First-principles data

r2SCAN+rVV10 and r2SCAN run on YSb3S6 (P21/m, #11) finished: average LO phonon energy = 25 meV
r2SCAN+rVV10 and r2SCAN run on Nb2S9 (P-1, #2) finished: average LO phonon energy = 24 meV
r2SCAN meta-GGA run on CuPt-ordered AlGaAs2 finished: average LO phonon energy = 41 meV
r2SCAN+U run on calcium-ferrite-type Co2CaO4 finished: average LO phonon energy = 69 meV
r2SCAN meta-GGA run on Sr2C3 (Fdd2, #43) finished: average LO phonon energy = 49 meV
r2SCAN+rVV10 and r2SCAN run on PtRb2Se2 (Immm, #71) finished: average LO phonon energy = 15 meV
r2SCAN meta-GGA run on marcasite FeTe2 (Pnnm) finished: average LO phonon energy = 35 meV
r2SCAN+rVV10 and r2SCAN run on cubic cesium hexabromostannate finished: average LO phonon energy = 15 meV
r2SCAN+rVV10 and r2SCAN run on Sr2GeP2 (P21/c) finished: average LO phonon energy = 29 meV
r2SCAN meta-GGA run on CuLaS2 (P21/c, #14) finished: average LO phonon energy = 31 meV
r2SCAN meta-GGA run on AlInZn3O6 (R3m, #160) finished: average LO phonon energy = 69 meV
r2SCAN meta-GGA run on ScAgBaSeS2 (Cmcm, #63) finished: average LO phonon energy = 29 meV
r2SCAN meta-GGA run on Cu3La3Sb4 (I-43d, #220) finished: average LO phonon energy = 17 meV
r2SCAN+rVV10 and r2SCAN run on Ti3Pb2O8 (C2/m, #12) finished: average LO phonon energy = 68 meV
r2SCAN meta-GGA run on lanthanum tantalate (P2/c, #13) finished: average LO phonon energy = 68 meV
r2SCAN+rVV10 and r2SCAN run on HfBa2S4 (I4/mmm, #139) finished: average LO phonon energy = 33 meV
r2SCAN meta-GGA run on SnBi12O20 (I23, #197) finished: average LO phonon energy = 46 meV
r2SCAN+rVV10 and r2SCAN run on BiBa4PO (I4mm, #107) finished: average LO phonon energy = 20 meV
r2SCAN meta-GGA run on ScWN3 (P21/m) finished: average LO phonon energy = 80 meV
r2SCAN+rVV10 and r2SCAN run on Bi2Mg2Sr (P-3m1, #164) finished: average LO phonon energy = 21 meV
r2SCAN meta-GGA run on Fe2Se3S (Pm) finished: average LO phonon energy = 42 meV
r2SCAN+rVV10 and r2SCAN run on MoW3Se2S6 (P3m1, #156) finished: average LO phonon energy = 36 meV
r2SCAN meta-GGA run on Mg2B24C (P-4n2, #118) finished: average LO phonon energy = 32 meV
r2SCAN meta-GGA run on TaLaBa2O6 (R-3, #148) finished: average LO phonon energy = 62 meV